Calculations on As substituting for Ge in Sr3Ga2GeSi in C2 (1 in 5) with DFT (r2SCAN) yield a substitutional energy of -0.74 eV.